First-principles data

In3Ga3AlSb7 (R3m) by r2SCAN => min. optical phonon freq. at Γ (imag. as negative) 23.44 1/cm, isotropic average of the lattice thermal conductivity tensor at room temperature 12.50 W m-1 K-1, basal-plane (⊥ c) lattice thermal conductivity at room temperature 13.89 W m-1 K-1, lattice contribution to the c-axis thermal conductivity at room temperature 9.698 W m-1 K-1, directionally averaged lattice thermal conductivity at room temperature without isotope scattering 12.63 W m-1 K-1
Mg₂STe (R3m), +4.5% (0001) biaxial strain, out-of-plane dimension fixed by LAK => calculated band gap 2.17 eV
InGaN₂ (P-4m2), -1% isotropic strain within the (100) plane by PBEsol => strain energy 2.694 meV/atom, avg. in-plane stress (+ = tension) -3.175 GPa
YGaCO (P6₃mc) by MACE-MPA-0+D3(BJ) (machine-learned potential) => single-crystal elastic constant C44 58.41 GPa, ν_VRH 0.290, isotropic aggregate V_P 6.441 km s⁻¹, polycrystalline transverse sound velocity 3.504 km s⁻¹, Debye characteristic temperature from elastic data 490.0 K
ZrWSn₂Se₃S₅ (P1) by PET-MAD-S 1.6 (machine-learned potential) => average volume per atom 24.7 Å³/atom
BeCd₂ZnS₄ (R3m) by r2SCAN => unit-cell edge length a 3.868 Å, lattice constant c 38.95 Å, calculated density 4.219 g/cm³, mean nearest-neighbor separation 2.325 Å
RhAl₃ (P4/nmm) by PET-OMat-S (machine-learned potential) => formation energy per atom -0.50 eV atom⁻¹
GdYIr3Ga (R3m) by HSE06 => magnetic moment 1.18 μ_B/atom
BaCaZnTe₃ (Cmcm) by r2SCAN => ε_s 13.5
Pd2Al3Sn (Pn-3m) by r2SCAN => polycrystalline transverse sound velocity 2.558 km s⁻¹, Debye characteristic temperature from elastic data 324.3 K
LaCaSi₄ (I-4m2), lattice fixed to that of SrCaSi₄ by r2SCAN => bulk resistivity × MFP, c direction 27.65 10⁻¹⁶ Ω m²
Ga₄P₂AsSb (P3m1) by r2SCAN => min. optical phonon freq. at Γ (imag. as negative) 44.44 1/cm
Sc₃FeO (Pm-3m) by r2SCAN => unit-cell edge length a 4.352 Å, calculated density 4.165 g/cm³, mean nearest-neighbor separation 2.356 Å
Sr₂Au₄ZnAgAl₄ (C2/m) by PBEsol => min. optical phonon freq. at Γ (imag. as negative) 43.97 1/cm
OsP₄ (C222₁) by SevenNet-0 (machine-learned potential) => bulk elastic modulus 158 GPa
Nb₄Rh (R-3m) by PBEsol => formation energy per atom -0.16 eV atom⁻¹
Mg₃ZnGe₈ (R-3m) by r2SCAN => average volume per atom 20.5 Å³/atom
HfAgNiAl (P6₃mc) by SOGGA => average volume per atom 15.8 Å³/atom
Au₃NbSeTe₃ (R3m) by r2SCAN0 => average volume per atom 29.9 Å³/atom
Sc4SnN2S (P-6m2) by r2SCAN => N(E) within ~0.2 eV of E_F 0.340 states/eV per atom
V4CrFe (P4/mmm), +1% biaxial strain in the (001) plane by HSE06 => min. optical phonon freq. at Γ (imag. as negative) 117.2 1/cm
AlB3N4 (P-4m2), at 6 GPa by r2SCAN => min. optical phonon freq. at Γ (imag. as negative) 295.7 1/cm, isotropic average of the lattice thermal conductivity tensor at room temperature 254.3 W m-1 K-1, basal-plane (⊥ c) lattice thermal conductivity at room temperature 297.4 W m-1 K-1, lattice contribution to the c-axis thermal conductivity at room temperature 167.9 W m-1 K-1, directionally averaged lattice thermal conductivity at room temperature without isotope scattering 285.8 W m-1 K-1
Na₂ThAu₂Se₄ (C2/m) by PBEsol => formation energy per atom -0.95 eV atom⁻¹
In₅GaN₆ (C222) by PBEsol => Voigt–Reuss–Hill shear modulus 58.53 GPa, aggregate Young's modulus Y (VRH) 154.5 GPa, ν_VRH 0.320, calculated Vickers hardness (empirical relation) 8.839 GPa, isotropic aggregate V_P 5.681 km s⁻¹, polycrystalline transverse sound velocity 2.926 km s⁻¹
Zr₂Te (P-3m1) by WC => calculated band gap 0.00 eV
Nb₃WB₄ (Cm) by HSE06 => formation energy per atom -0.82 eV atom⁻¹
CaMgSeS (Amm2), uniaxial strain ∥ [010]: -3.6%, transverse dimensions constant by PBEsol => min. optical phonon freq. at Γ (imag. as negative) -91.86 1/cm
TaTiSi₂C₄ (P3m1) by BLYP => N(E) within ~0.2 eV of E_F 0.316 states/eV per atom
Xe (Pm-3n) by RS-DDH => calculated band gap 9.74 eV; vs experiment: Xe (solid, Fm-3m): band gap = 9.28 eV (exciton absorption spectrum)
LiIrTe₂ (P6₃/mmc) by MACE-MPA-0+D3(BJ) (machine-learned potential) => average volume per atom 22.6 Å³/atom
SrCd₅O₆ (C2/m) by HSE06 => formation energy per atom -1.33 eV atom⁻¹
AlBNP (P3m1), uniaxially strained by -3% along [1-100] by r2SCAN => unit-cell edge length a 3.092 Å, lattice constant c 5.321 Å, calculated density 3.063 g/cm³, mean nearest-neighbor separation 1.757 Å, minimum distance from N to its nearest neighbors 1.606 Å, maximum first-shell bond length around nitrogen 1.606 Å